formula  space group  system  functional  remark  result  expt.
ZnInGaO4  R3m  Gd on Zn's site  HSE06 + a hydrogenic model with r2SCAN's band mass  the host's gap may be too narrow; this method missed its lab check; 4f levels left out  trap level E<sub>t</sub> − E<sub>v</sub> (+/0) 3.01 eV; trap depth E<sub>c</sub> − E<sub>t</sub> (+/0) 0.03 eV  -
In<sub>3</sub>AlAs<sub>4</sub>  P-43m  Sn<sub>In</sub> center, chemically ordered alloy  r2SCAN+rVV10 with HSE06 band edges + a hydrogenic model with r2SCAN's band mass  spin-orbit coupling matters here, and is left out; this method missed its lab check  trap level E<sub>t</sub> − E<sub>v</sub> (+/0) 1.03 eV; trap depth E<sub>c</sub> − E<sub>t</sub> (+/0) 0.00 eV  -
α-Si<sub>3</sub>N<sub>4</sub>  P31c  Zn<sub>i</sub> center  G₀W₀@r2SCAN + r2SCAN relaxation energies  a lower state may be missing; the host's gap may be too narrow; not converged with the cell's size; not checked against measurements  trap level E<sub>t</sub> − E<sub>v</sub> (2+/+) 3.04 eV; trap level E<sub>t</sub> − E<sub>v</sub> (+/0) 3.73 eV  -
S vacancy in freestanding monolayer GaS  -  -  r2SCAN+rVV10  such values missed their lab check  trap level E<sub>t</sub> − E<sub>v</sub> (2+/+) -0.47 eV; trap depth E<sub>c</sub> − E<sub>t</sub> (2+/+) 3.27 eV; (+2/+1) charge transition level relative to the vacuum level -6.96 eV; trap level E<sub>t</sub> − E<sub>v</sub> (+/0) 0.12 eV; trap depth E<sub>c</sub> − E<sub>t</sub> (+/0) 2.68 eV; (+1/0) charge transition level relative to the vacuum level -6.37 eV  -
cubic Y<sub>2</sub>O<sub>3</sub>  Ia-3  N<sub>O</sub> center  G₀W₀@r2SCAN + r2SCAN relaxation energies  the host's gap may be too narrow; not converged with the cell's size; not checked against measurements  trap level E<sub>t</sub> − E<sub>v</sub> (0/-) 2.72 eV  -
Cl_Se point defect in suspended monolayer 1T-ZrSe<sub>2</sub>  -  -  r2SCAN+rVV10  a shallow level, mostly set by the cell's size; depends on the cell's size; such values missed their lab check  trap level E<sub>t</sub> − E<sub>v</sub> (+/0) 0.68 eV; trap depth E<sub>c</sub> − E<sub>t</sub> (+/0) 0.16 eV; (+1/0) charge transition level relative to the vacuum level -5.31 eV  -
diamond cubic Si  Fd-3m  Ta<sub>Si</sub> center, spin magnetic moments of 1 and 2 μB in charge states 0 and -1, respectively  HSE  -  trap level E<sub>t</sub> − E<sub>v</sub> (0/-) 0.79 eV; trap depth E<sub>c</sub> − E<sub>t</sub> (0/-) 0.35 eV  Si (Fd-3m): defect level below the conduction band 0.22 eV (for Ta, acceptor)
monoclinic HfO<sub>2</sub>  -  Ti<sub>i</sub> center, spin magnetic moments of 0 and 1 μB in charge states 0 and -1, respectively  DD-r2SCAN  the spin is unsure  trap level E<sub>t</sub> − E<sub>v</sub> (0/-) 5.62 eV; trap depth E<sub>c</sub> − E<sub>t</sub> (0/-) 0.96 eV  -
zircon-type HfSiO<sub>4</sub>  -  Cl<sub>i</sub> center  HSE  a lower state may be missing; the guest may have taken a host atom's site; the host's gap may be too narrow; this method missed its lab check  trap level E<sub>t</sub> − E<sub>v</sub> (-/3-) 5.98 eV; trap depth E<sub>c</sub> − E<sub>t</sub> (-/3-) 1.24 eV  -
MgO  Fm-3m  Sb<sub>Mg</sub> center  HSE  a charge may not be stable; the host's gap may be too narrow  trap level E<sub>t</sub> − E<sub>v</sub> (+/0) 5.92 eV; trap depth E<sub>c</sub> − E<sub>t</sub> (+/0) 0.62 eV; trap level E<sub>t</sub> − E<sub>v</sub> (0/-) 5.96 eV; trap depth E<sub>c</sub> − E<sub>t</sub> (0/-) 0.58 eV  -
Zr_W point defect in suspended monolayer 2H-WS<sub>2</sub>  -  -  rev-vdW-DF2  such values missed their lab check  trap level E<sub>t</sub> − E<sub>v</sub> (0/-) 0.62 eV; trap depth E<sub>c</sub> − E<sub>t</sub> (0/-) 1.24 eV; (0/-1) charge transition level relative to the vacuum level -5.31 eV; trap level E<sub>t</sub> − E<sub>v</sub> (-/2-) 1.67 eV; trap depth E<sub>c</sub> − E<sub>t</sub> (-/2-) 0.20 eV; (-1/-2) charge transition level relative to the vacuum level -4.26 eV  -
α-Al2O3  R-3c  Ir on Al's site, net spin 1 μB at charge -3 and 0 μB at charge -4  DD-r2SCAN  one charge is never the lowest (negative U); an unsure charge correction  trap level E<sub>t</sub> − E<sub>v</sub> (3-/4-) 7.68 eV; trap depth E<sub>c</sub> − E<sub>t</sub> (3-/4-) 2.47 eV  -
Al on S's site in free-standing monolayer 2H-MoS2  -  -  r2SCAN+rVV10  such values missed their lab check  trap level E<sub>t</sub> − E<sub>v</sub> (+/0) 0.23 eV; trap depth E<sub>c</sub> − E<sub>t</sub> (+/0) 1.54 eV; (+1/0) charge transition level relative to the vacuum level -5.93 eV; trap level E<sub>t</sub> − E<sub>v</sub> (0/-) 1.35 eV; trap depth E<sub>c</sub> − E<sub>t</sub> (0/-) 0.42 eV; (0/-1) charge transition level relative to the vacuum level -4.81 eV  -
Al adatom on free-standing monolayer h-BN  -  -  HSE  such values missed their lab check  trap level E<sub>t</sub> − E<sub>v</sub> (+/0) 2.49 eV; (+1/0) charge transition level relative to the vacuum level -4.08 eV; trap level E<sub>t</sub> − E<sub>v</sub> (0/-) 5.40 eV; (0/-1) charge transition level relative to the vacuum level -1.17 eV  -
4H-SiC  -  V<sub>C</sub>–As<sub>Si</sub>, global-minimum configuration found for each charge state  DD-r2SCAN  its two charges lie on unlike sites or axes; not checked against measurements  trap level E<sub>t</sub> − E<sub>v</sub> (+/0) 2.25 eV; pressure derivative of the (+1/0) level position above the valence-band maximum 0 meV/GPa; pressure coefficient of E<sub>C</sub> − ε(+1/0) 3 meV/GPa  -
cubic SrTiO3  Pm-3m  W on Ti's site  r2SCAN with HSE06 band edges + a hydrogenic model with r2SCAN's band mass  spin-orbit coupling matters here, and is left out; less sure for a partly filled d or f shell; the host's gap is unsure  trap level E<sub>t</sub> − E<sub>v</sub> (2+/+) 3.33 eV; trap depth E<sub>c</sub> − E<sub>t</sub> (2+/+) 0.00 eV; trap level E<sub>t</sub> − E<sub>v</sub> (+/0) 3.33 eV; trap depth E<sub>c</sub> − E<sub>t</sub> (+/0) 0.00 eV  -